With LAK on r2SCAN geometries, we obtain for a Ga atom (with a share of the trapped electrons; neighbours O at 1.87, 1.92 and 1.93 Å; nearest metal Zn at 2.34 Å; 3.14 Å from the defect) at interstitial H (charge -1; as a hydroxyl; nearest metals In at 2.5 Å, Ga at 2.6 Å, In at 2.8 Å, In at 2.8 Å and Zn at 2.9 Å) in amorphous InGaZnO4 of low density (5.53 g/cm³) (remark: such values missed their lab check; a learned potential made the glass; it may ionize in a larger cell; metals trap two of the electrons, and in HSE06 such forms are almost never as stable as charge +1) a quadrupole coupling C_Q of ⁷¹Ga of 26.5 MHz and a field-gradient asymmetry η of 0.71.